Calculated properties

Compound	System	Functional	Remark	Mo 3d5/2 core-level binding energy relative to EF (calibrated against one experimental peak) [eV]	Mo 3d5/2 BE shift from the substrate signal [eV]
Mo(110) slab with a p(2×1) array of O adatoms in threefold-coordinated hollows (½ monolayer)	surface Mo atom (bonded to 2 O and 10 Mo, and to F of the adsorbate; 1.1 Å below the adsorbate-free surface's top heavy atom) beside intact adsorbed HfF4, at a coverage of 0.89/nm²	RPBE ΔSCF on r2SCAN+rVV10 geometries	its lab check passed, but had no case like this	228.27	0.37